Simulation summary

Pb6CdTeO10 in C2221, (001) surface, ending in Pb over half a plane of O and O, from the bulk band edges | HSE06 | ionization potential 5.8 eV
(01-12)-oriented Mg$_{2}$Ni$_{3}$P surface in R-3m, No. 166, terminated by Mg over 2 Ni | r2SCAN | work function 3.6 eV
2H-GaSb, Sb$_{Ga}$ | r2SCAN+rVV10 with HSE06 band edges (remark: further charges may be stable) | zero phonon line (electron capture at charge +1) 0.40 eV | relaxation energy (electron capture at charge +1) 0.20 eV
(10-11)-oriented Mg$_{2}$NiCu$_{3}$ surface in R-3m, No. 166, terminated by half a layer of Mg over Cu | r2SCAN | work function 3.9 eV